Calculated properties

r²SCAN run on V7Co6, (10-11)-oriented film, thickness of about 8 Å, with substitution of the outermost Co by Ni (remark: doubtful: the cells may differ in a second way, such as a distortion that only some of them made, so their differences needn't come from the stated change) finished: work function = 4.2 eV
HSE run on β-KBH4, (100)-oriented surface, 7.0 Å thin film finished: surface energy = 0.2 J/m²
SevenNet-l3i5 (machine-learned potential) run on Y2Sc3InN6 (P2/m), C substituting for N (next to 4 Sc and 2 Y), 1 in 12 finished: substitution energy = 3.1 eV
rev-vdW-DF2 run on tetragonal BaCuAs (No. 109), (110)-oriented surface, 4.7 Å thin film (remark: doubtful: it includes the strain energy of another functional's geometry) finished: surface energy = 0.7 J/m²
MACE-MPA-0 (machine-learned potential) run on rhombohedral KZrTe2 (No. 160), (11-20)-oriented surface, 8.1 Å thin film finished: surface energy = 0.3 J/m²
optB88-vdW run on tetragonal Mg6ZnGa (No. 139), Tl on the Ga site, 1 of 5 replaced (remark: doubtful: it includes the strain energy of another functional's geometry) finished: substitution energy = 0.4 eV
r²SCAN run on tetragonal SrMgHfPt2 (No. 119), (100)-oriented surface, 6.5 Å thin film finished: mean distance to the nearest neighbour = 2.740 Å, distance between the film's outermost nuclei = 4.514 Å, shortest distance between two atoms = 2.564 Å
PET-MAD-S 1.6 (machine-learned potential) run on orthorhombic ordered Ba0.5Sr0.5Ge (No. 26), La on the Ba site, 1 of 8 replaced finished: substitution energy = -0.3 eV
r²SCAN run on FeB-type ZrGe, Al on the Ge site, 1 of 16 replaced finished: substitution energy = 0.3 eV
GGA-PBEsol run on BaPd2PSb (I4/mmm), neutral Ba vacancy, 30-atom cell finished: density of states within about 0.4 eV of the Fermi level = 0.469 states/eV per atom
r²SCAN run on perovskite YScO3, Cd on the Sc site, 1 of 8 replaced finished: lattice constant a = 5.736 Å, lattice constant b = 7.956 Å, lattice constant c = 5.427 Å, mean distance from the doped site to its 6 nearest neighbours = 2.199 Å, change in volume per atom = 1.104 %
r²SCAN run on orthorhombic MgHg2SSe2 (No. 36) finished: lattice constant a = 12.76 Å, lattice constant b = 7.345 Å, lattice constant c = 6.944 Å
GGA-PBEsol run on tetragonal PdAu3Cu4Sn4 (No. 107) finished: volume = 17 Å³ per atom
optB86b-vdW run on Ti2NbRu6Al3 (P-3m1), (10-10) surface, 11.1 Å film finished: work function = 4.4 eV
GGA-PBEsol run on Zr2CrZn (P4/mmm), (110) surface, 6.9 Å film finished: density of states within about 0.2 eV of the Fermi level = 1.075 states/eV per atom, spin polarisation near the Fermi level = -16.98 %, largest spin moment on one atom = 1.732 μB
mBEEF run on monoclinic Mo3Al8 (No. 12), vanadium on the Mo site (11-fold site), 1 of 9 replaced finished: density of states within about 0.4 eV of the Fermi level = 0.257 states/eV per atom
GGA-PBEsol run on Sr2TeH2 (I4/mmm), (100) surface, 8.2 Å film finished: surface energy = 0.9 J/m²
MS-PBEl run on Ta3WSe8, 2D form finished: work function = 5.3 eV
r²SCAN run on monoclinic Hf3CuZn8 (No. 8), neutral Zn vacancy (site 4 of 4), 36-atom host supercell finished: density of states within about 0.4 eV of the Fermi level = 0.566 states/eV per atom
HSE run on monoclinic Ga5AlP4As2 (No. 6), Si on the P site (site 1 of 4), 1 of 8 replaced (remark: doubtful: it includes the strain energy of another functional's geometry) finished: substitution energy = 2.2 eV
LDA run on monoclinic Bi2In2Sb2Te9 (No. 12), 2D form, 1 monolayer finished: ionization potential = 5.3 eV
HISS run on trigonal CoS2O6F2 (No. 147) finished: largest spin moment on one atom = 2.749 μB
HSE run on tetragonal Ti3MoNi2 (No. 123), neutral Ti vacancy (next to 4 Mo, 4 Ni and 6 Ti), 24-atom host supercell finished: density of states within about 0.4 eV of the Fermi level = 0.697 states/eV per atom
GGA-PBEsol run on tetragonal FeCo5Ga2 (No. 139), neutral Fe on the Ga site, 32-atom host supercell finished: density of states within about 0.4 eV of the Fermi level = 0.876 states/eV per atom, spin polarisation near the Fermi level = -53.53 %, net spin moment of the cell = 40.38 μB, largest spin moment on one atom = 2.737 μB